Simulation summary

Compound  Space group  Case  Method  Result  expt.
infinite-layer SrCuO2  -  -  PBEsol+U  electronic DOS in a window of about ±0.4 eV centered on the Fermi energy 0.204 states/eV per atom  -
monoclinic Br1 H1 S1 Tl2(100)  P21/m, #11  6.0 Å film  N12  E_vac − E_CBM 2.38 eV  -
L12 PtNi3  Pm-3m, #221  Fe(Ni), 1 in 24  GGA-PBEsol  electronic DOS in a window of about ±0.4 eV centered on the Fermi energy 1.466 states/eV per atom; spin polarization near the Fermi level -44.99 %; total magnetization of the cell 20.09 μB; largest local spin magnetic moment μ_spin 2.866 μB  -
WRuCu2Al6  Amm2  (010) surface, 4.3 Å film  r²SCAN  vacuum work function 4.28 eV  -
tetragonal Cu1 Ni1 Rh1 Ta1  I-4m2, #119  -  SevenNet-l3i5 (machine-learned potential)  elastic modulus C44 71.22 GPa; Poisson's ratio (Voigt–Reuss–Hill average) 0.367; speed of sound (longitudinal, polycrystalline) 4.525 km/s; isotropic aggregate V_S 2.073 km/s; Debye characteristic temperature from elastic data 290.1 K  -
rhombohedral In2 O5 Zn2  R3m, #160  -  HISS  calculated largest energy gap near the Fermi level 3.439 eV; calculated electronic gap between occupied and empty levels 3.439 eV  In2 O5 Zn2 (phase not stated): band gap = 2.9 eV (3.6e+20 carriers per cm³)
tetragonal Be1 Hg3 S4  I-42m, #121  Ag(Hg) (site 1 of 2), 1 in 24  PET-OMat-S+D3(BJ) (machine-learned potential)  ΔE_sub 0.39 eV  -
tetragonal Ag2 Al1 B1 O4(100)  I-4, #82  12.0 Å film  HSE12s  calculated energy band gap 2.46 eV  -